First-principles data

Sc$_{3}$AlO$_{6}$ (R3) was studied in PBEsol, where its calculated band gap equals 4.35 eV. Cd$_{3}$Hg$_{2}$S$_{3}$Se$_{2}$ (R3m) (-0.5% (0001) biaxial strain) was studied in HSE06+D3(BJ), where its calculated band gap equals 0.62 eV. Within PBE, BaAl2HfO6 (I-42m) is found to have a calculated band gap of 3.47 eV. Within optB88-vdW, Ga$_{2}$AlB$_{3}$N$_{6}$ (Amm2) is found to have a calculated band gap of 2.27 eV.